Simulation summary

crystal, space group, method, remark, direct absorption edge (α = 1 μm⁻¹) [eV], calculated excess of the optical onset over the energy gap [eV], direct absorption edge (α = 10 μm⁻¹) [eV], direct-transition absorption coefficient α(589 nm) [per μm], theoretical maximum power conversion efficiency of a 0.5 μm thick solar cell from direct absorption [%]
CaPtTeO6, No. 163, r2SCAN shifted to the HSE06 gap, -, 4.31, 0.12, 4.58, 0.00, 0.0
CsEr5S8, No. 12, r2SCAN+rVV10 shifted to the HSE06 gap, 4f levels left out, 3.32, 0.31, 3.85, 0.00, 1.8